Calculated properties

rev-vdW-DF2 run on GeSb2S2Te2 in #160 finished: formation energy from the elements = -0.2 eV atom⁻¹
PET-MAD-S 1.6 (machine-learned potential) run on ZnCd3Te2Se2 in Fmm2 finished: formation energy from the elements = -0.7 eV atom⁻¹
DFT-PBE run on GeSiN2O in #8 (remark: doubtful: it includes the strain energy of another functional's geometry) finished: formation energy from the elements = -1.0 eV atom⁻¹
SevenNet-0 (machine-learned potential) run on SnSiO4 in #4 finished: formation energy from the elements = -2.1 eV atom⁻¹
MACE-MPA-0+D3(BJ) (machine-learned potential) run on AlInO3 in R3c finished: formation energy from the elements = -2.5 eV atom⁻¹
DFT-PBEsol run on GaInO3 in R32 finished: formation energy from the elements = -1.8 eV atom⁻¹
DFT-PBEsol run on SnCa2P2Cl2 in #6 finished: formation energy from the elements = -1.2 eV atom⁻¹
DFT-PBEsol run on platinum palladium silicide (Pt3PdSi4) in #26 finished: formation energy from the elements = -0.7 eV atom⁻¹
MACE-MPA-0 (machine-learned potential) run on In3AsSb2 in Imm2 finished: formation energy from the elements = -0.1 eV atom⁻¹
DFT-PBEsol run on Cs3AlO3 in P21/c finished: formation energy from the elements = -2.0 eV atom⁻¹
MACE-MPA-0 (machine-learned potential) run on magnesium zinc oxide (MgZn3O4) in #8 finished: formation energy from the elements = -1.9 eV atom⁻¹
DFT-r2SCAN run on MoFe2B4 in Immm (remark: doubtful: it includes the strain energy of another functional's geometry) finished: formation energy from the elements = -0.3 eV atom⁻¹
rSCAN run on cubic SnCsBr3 finished: formation energy from the elements = -1.4 eV atom⁻¹
rSCAN run on SnPtSe4 in C2/m, sheet, 1 layer (remark: doubtful: it includes the strain energy of another functional's geometry) finished: formation energy from the elements = -0.4 eV atom⁻¹
DFT-r2SCAN run on In3Ga2Al3P8 in Cm (remark: doubtful: it includes the strain energy of another functional's geometry) finished: formation energy from the elements = -0.5 eV atom⁻¹
DFT-PBEsol run on Mn2FeCo intermetallic in #71 finished: formation energy from the elements = 0.1 eV atom⁻¹
rSCAN run on GeSi3C3Sn in #6 (remark: doubtful: it includes the strain energy of another functional's geometry) finished: formation energy from the elements = 0.3 eV atom⁻¹
MACE-MPA-0 (machine-learned potential) run on BaAg2Ga in R-3m finished: formation energy from the elements = -0.3 eV atom⁻¹
DFT-PBEsol run on PtLiAgH2 in C2/c finished: formation energy from the elements = -0.2 eV atom⁻¹
PET-OMAD-S (machine-learned potential) run on Au2CuSn3 intermetallic in #164 finished: formation energy from the elements = -0.2 eV atom⁻¹
DFT-PBE run on cadmium zinc oxide (CdZnO2) in #26 finished: formation energy from the elements = -1.2 eV atom⁻¹
MACE-MPA-0+D3(BJ) (machine-learned potential) run on tin hafnium oxide (SnHf3O8) in #156 finished: formation energy from the elements = -2.9 eV atom⁻¹
LAK run on In3AlO6 in Cm (remark: doubtful: it includes the strain energy of another functional's geometry) finished: formation energy from the elements = -2.2 eV atom⁻¹
MACE-MPA-0 (machine-learned potential) run on Ti4Al2CN in P-3m1 finished: formation energy from the elements = -1.0 eV atom⁻¹